Simulation summary

HSE06 on r2SCAN geometries predicts that an O atom (neighbours Ga at 1.84 Å (which has 4 O), Zn at 1.87 Å (4 O), Ga at 1.93 Å (3 O); 2.63 Å from the defect) at an O vacancy holding one H (charge -1; as H on metal; the missing O was bonded to 2 Ga and 2 Zn; nearest metals Zn at 1.8 Å, Zn at 2.2 Å, Ga at 2.7 Å, Ga at 3.1 Å and Ga at 3.4 Å) in a-In–Ga–Zn–O with cation ratio In:Ga:Zn = 1:3:6 (remark: such values missed their lab check; a learned potential made the glass; it may ionize in a larger cell; metals trap two of the electrons, and in HSE06 such forms are almost never as stable as charge +1) has a ¹⁷O C_Q of 4.35 MHz and an asymmetry ηQ of the quadrupole coupling tensor of 0.60.
r²SCAN gives an O atom (bonded to 1 Ga and 2 Zn; to 2 Ga and 1 Zn without the defect; 3.71 Å from the defect) at interstitial H (charge -1; as a hydroxyl; nearest metals Zn at 2.3 Å, Zn at 2.4 Å, Zn at 2.4 Å, Zn at 2.7 Å and Ga at 2.9 Å) in amorphous Ga-Zn-O with Ga:Zn = 1:2 (remark: such values missed their lab check; a learned potential made the glass; it may ionize in a larger cell; metals trap two of the electrons, and in HSE06 such forms are almost never as stable as charge +1; includes a lasting rearrangement of the glass) a ¹⁷O C_Q of 4.67 MHz and an asymmetry ηQ of the quadrupole coupling tensor of 0.64.
LAK on r2SCAN geometries gives an O atom (bonded to 3 In at 2.07 to 2.19 Å) in amorphous In-Ga-O with In:Ga = 3:1 (defect-free, quenched sample 8) (remark: such values missed their lab check; a learned potential made the glass) a ¹⁷O C_Q of 4.42 MHz.
r²SCAN gives an O atom (bonded to 2 Ga and 2 Zn; 3.51 Å from the defect) at interstitial H (charge -1; as a hydroxyl; nearest metals Ga at 2.4 Å, Zn at 2.5 Å, In at 2.6 Å, Zn at 2.8 Å and Zn at 2.8 Å) in a-In–Ga–Zn–O with cation ratio In:Ga:Zn = 1:3:2 (remark: such values missed their lab check; a learned potential made the glass; metals trap two of the electrons, and in HSE06 such forms are almost never as stable as charge +1) a ¹⁷O C_Q of 1.94 MHz and an asymmetry ηQ of the quadrupole coupling tensor of 0.81.
HSE06 on r2SCAN geometries predicts that an O atom (bonded to 1 In, 2 Ga and 1 Zn; 3.38 Å from the defect) at an O vacancy holding one H (charge -1; as H on metal; the missing O was bonded to 2 In, 1 Ga and 1 Zn; nearest metals Ga at 1.6 Å, In at 2.1 Å, In at 2.2 Å, Zn at 2.9 Å and Zn at 3.0 Å) in a-In–Ga–Zn–O with cation ratio In:Ga:Zn = 3:2:1 (remark: such values missed their lab check; a learned potential made the glass; it may ionize in a larger cell; metals trap two of the electrons, and in HSE06 such forms are almost never as stable as charge +1; the sign means little, as η is near 1) has a ¹⁷O C_Q of 1.49 MHz.
LAK on r2SCAN geometries predicts that an O atom (bonded to 3 In and 1 Zn; 3.99 Å from the defect) at interstitial H (charge -1; as a hydroxyl; nearest metals In at 2.5 Å, In at 2.5 Å, Zn at 2.5 Å, In at 2.8 Å and In at 3.0 Å) in a-In–Ga–Zn–O with cation ratio In:Ga:Zn = 4:1:1 (remark: such values missed their lab check; a learned potential made the glass; metals trap two of the electrons, and in HSE06 such forms are almost never as stable as charge +1; includes a lasting rearrangement of the glass) has a ¹⁷O C_Q of -2.12 MHz.
r²SCAN predicts that an O atom (bonded to 3 In and 1 Ga; 2.88 Å from the defect) at interstitial H (charge +1; as a hydroxyl; nearest metals Ga at 2.4 Å, Zn at 2.5 Å, In at 2.6 Å, In at 3.1 Å and Zn at 3.1 Å) in a-InGaZnO4 cooled at a rate of 3 × 10¹² K/s (remark: such values missed their lab check; a learned potential made the glass) has a ¹⁷O C_Q of 2.39 MHz and an asymmetry ηQ of the quadrupole coupling tensor of 0.46.
r2SCAN with semicore states gives an O atom (bonded to 2 Ga and 1 Zn at 1.84 to 1.91 Å) in amorphous Ga-Zn-O with Ga:Zn = 1:1 (defect-free, quenched sample 5) (remark: such values missed their lab check; a learned potential made the glass) a ¹⁷O C_Q of 5.99 MHz.
LAK on r2SCAN geometries gives an O atom (bonded to 1 In and 2 Ga; 2.60 Å from the defect) at an O vacancy with one H 3.7 Å away (charge -1; as H on metal; the missing O was bonded to 1 In, 1 Ga and 1 Zn; the metals nearest to the vacant site are In at 2.2 Å, In at 2.6 Å, Ga at 3.3 Å, Zn at 3.6 Å and Ga at 3.8 Å) in amorphous In-Ga-Zn oxide (In:Ga:Zn = 2:1:1) (remark: such values missed their lab check; a learned potential made the glass; it may ionize in a larger cell; metals trap two of the electrons, and in HSE06 such forms are almost never as stable as charge +1; includes a lasting rearrangement of the glass) a ¹⁷O C_Q of 4.31 MHz.
HSE06 on r2SCAN geometries gives an O atom (bonded to 2 In and 2 Ga; to 2 In and 1 Ga without the defect; 3.86 Å from the defect) at an O vacancy holding two H (charge +2; as one H on metal and a hydroxyl; the missing O was bonded to 3 Ga; nearest metals Ga at 1.9 Å, Ga at 2.0 Å, Ga at 2.4 Å, In at 3.3 Å and Ga at 3.3 Å) in amorphous In-Ga-O with In:Ga = 1:1 (remark: such values missed their lab check; a learned potential made the glass) a ¹⁷O C_Q of 3.46 MHz.
r²SCAN gives an O atom (neighbours In at 2.09 Å (which has 5 O), In at 2.21 Å (5 O), In at 2.25 Å (5 O), In at 2.29 Å (6 O); 2.47 Å from the defect) at an O vacancy with one H 3.4 Å away (charge -1; as H on metal; the missing O was bonded to 3 In and 1 Zn; the metals nearest to the vacant site are In at 1.7 Å, In at 2.0 Å, In at 2.4 Å, In at 2.5 Å and Zn at 3.7 Å) in amorphous In-Zn-O with In:Zn = 5:1 (remark: such values missed their lab check; a learned potential made the glass; the structure isn't a minimum in HSE06; it may ionize in a larger cell; metals trap two of the electrons, and in HSE06 such forms are almost never as stable as charge +1; the sign means little, as η is near 1) a ¹⁷O C_Q of -0.80 MHz and an asymmetry ηQ of the quadrupole coupling tensor of 0.72.
r²SCAN gives an O atom (bonded to 2 In and 2 Zn; 3.87 Å from the defect) at interstitial H (charge +1; as a hydroxyl; nearest metals Zn at 2.2 Å, Zn at 2.5 Å, In at 2.7 Å, In at 2.8 Å and Zn at 2.8 Å) in amorphous In-Zn-O with In:Zn = 1:3 (remark: such values missed their lab check; a learned potential made the glass) a ¹⁷O C_Q of 3.54 MHz and an asymmetry ηQ of the quadrupole coupling tensor of 0.59.
r²SCAN gives an O atom (bonded to 3 Ga; 2.95 Å from the defect) at interstitial H (charge -1; as a hydroxyl; nearest metals Ga at 2.3 Å, Ga at 2.5 Å, Ga at 2.5 Å, Ga at 2.6 Å and In at 3.0 Å) in amorphous In-Ga-O with In:Ga = 1:2 (remark: such values missed their lab check; a learned potential made the glass; metals trap two of the electrons, and in HSE06 such forms are almost never as stable as charge +1; includes a lasting rearrangement of the glass) a ¹⁷O C_Q of 3.44 MHz and an asymmetry ηQ of the quadrupole coupling tensor of 0.83.
LAK on r2SCAN geometries predicts that an O atom (bonded to 4 In at 2.14 to 2.33 Å) in amorphous In-Zn-O with In:Zn = 2:1 (defect-free, quenched sample 7) (remark: such values missed their lab check; a learned potential made the glass) has a ¹⁷O C_Q of -1.53 MHz.
LAK on r2SCAN geometries gives an O atom (bonded to 2 Ga and 1 Zn; 3.88 Å from the defect) at an O vacancy with one H 2.4 Å away (charge -1; as H on metal; the missing O was bonded to 3 Ga; the metals nearest to the vacant site are Ga at 1.5 Å, Ga at 1.7 Å, Ga at 2.1 Å, Ga at 3.1 Å and Zn at 3.4 Å) in amorphous Ga-Zn oxide (Ga:Zn = 5:1) (remark: such values missed their lab check; a learned potential made the glass; metals trap two of the electrons) a ¹⁷O C_Q of 5.39 MHz.
r2SCAN with semicore states gives an O atom (bonded to 2 Ga and 1 Zn at 1.83 to 1.98 Å) in amorphous Ga-Zn oxide (Ga:Zn = 2:1) (defect-free, quenched sample 3) (remark: such values missed their lab check; a learned potential made the glass) a ¹⁷O C_Q of 5.87 MHz.
HSE06 on r2SCAN geometries predicts that an O atom (bonded to 4 Zn; 2.72 Å from the defect) at interstitial H (charge -1; as a hydroxyl; nearest metals Zn at 2.3 Å, Zn at 2.3 Å, Zn at 2.4 Å, Zn at 2.6 Å and Zn at 2.9 Å) in amorphous Ga-Zn-O with Ga:Zn = 1:5 (remark: such values missed their lab check; a learned potential made the glass; it may ionize in a larger cell; metals trap two of the electrons, and in HSE06 such forms are almost never as stable as charge +1; includes a lasting rearrangement of the glass; the sign means little, as η is near 1) has a ¹⁷O C_Q of 1.93 MHz.
r²SCAN gives an O atom (bonded to 2 In and 1 Ga; 3.39 Å from the defect) at interstitial H (charge -1; as a hydroxyl; nearest metals In at 2.6 Å, In at 2.6 Å, Zn at 2.8 Å, In at 2.9 Å and Zn at 3.1 Å) in a-In–Ga–Zn–O with cation ratio In:Ga:Zn = 2:1:2 (remark: such values missed their lab check; a learned potential made the glass; it may ionize in a larger cell; metals trap two of the electrons, and in HSE06 such forms are almost never as stable as charge +1) a ¹⁷O C_Q of 4.34 MHz and an asymmetry ηQ of the quadrupole coupling tensor of 0.42.
LAK on r2SCAN geometries predicts that an O atom (bonded to 1 In and 2 Zn; 2.89 Å from the defect) at interstitial H (charge -1; as H on metal; nearest metals Zn at 1.7 Å, Zn at 1.8 Å, Zn at 2.2 Å, Zn at 2.7 Å and Zn at 2.7 Å) in amorphous In-Zn oxide (In:Zn = 1:5) (remark: such values missed their lab check; a learned potential made the glass; usually not the lowest form at this charge) has a ¹⁷O C_Q of 4.25 MHz.
r²SCAN predicts that an O atom (bonded to 3 In; to 4 In without the defect; 3.14 Å from the defect) at an O vacancy holding two H (charge 0; as two H on metals; the missing O was bonded to 3 In; nearest metals In at 2.2 Å, In at 2.3 Å, In at 2.4 Å, In at 3.2 Å and In at 3.2 Å) in In2O3 in the amorphous phase (remark: such values missed their lab check; a learned potential made the glass) has a ¹⁷O C_Q of 3.14 MHz and an asymmetry ηQ of the quadrupole coupling tensor of 0.54.
HSE06 on r2SCAN geometries gives an O atom (bonded to 3 In and 1 Ga; 2.67 Å from the defect) at an O vacancy holding one H (charge +1; as H on metal; the missing O was bonded to 2 In and 2 Ga; nearest metals Ga at 1.9 Å, In at 2.3 Å, Ga at 2.5 Å, In at 2.8 Å and Ga at 3.6 Å) in amorphous In-Ga-Zn oxide (In:Ga:Zn = 2:3:1) (remark: such values missed their lab check; a learned potential made the glass) a ¹⁷O C_Q of -1.79 MHz.
LAK on r2SCAN geometries predicts that an O atom (bonded to 3 Ga at 1.78 to 2.01 Å) in Ga2O3 in the amorphous phase (defect-free, quenched sample 5) (remark: such values missed their lab check; a learned potential made the glass) has a ¹⁷O C_Q of -4.57 MHz.
r2SCAN with semicore states gives an O atom (bonded to 4 Zn at 1.95 to 2.02 Å) in amorphous In-Zn-O with In:Zn = 1:2 (defect-free, quenched sample 4) (remark: such values missed their lab check; a learned potential made the glass) a ¹⁷O C_Q of -2.42 MHz.
r²SCAN predicts that an O atom (bonded to 3 In and 1 Zn; 2.98 Å from the defect) at an O vacancy holding two H (charge 0; as two H on metals; the missing O was bonded to 3 In; nearest metals In at 1.9 Å, In at 2.3 Å, In at 2.4 Å, Zn at 3.2 Å and Zn at 3.3 Å) in amorphous In-Zn-O with In:Zn = 1:1 (remark: such values missed their lab check; a learned potential made the glass; includes a lasting rearrangement of the glass) has a ¹⁷O C_Q of -2.45 MHz and an asymmetry ηQ of the quadrupole coupling tensor of 0.53.